Simulation summary

crystal  system  method  remark  Ga 2p core-level shift (CLS) from the mean Ga binding energy in the pristine film [eV]
a-In–Ga–Zn–O with cation ratio In:Ga:Zn = 1:3:2  Ga atom (neighbours O at 1.84, 1.92, 1.96 and 1.99 Å; H at 1.80 Å; nearest metal Zn at 2.87 Å; 1.8 Å from the defect) at an O vacancy holding one H (charge +1; as H on metal; the missing O was bonded to 2 In and 1 Ga; nearest metals Ga at 1.8 Å, In at 2.1 Å, In at 2.2 Å, Ga at 3.1 Å and Ga at 3.2 Å)  r2SCAN ΔSCF  not checked against measurements; a learned potential made the glass; without the cell's charged background, about 0.2 eV higher per unit of positive charge  0.75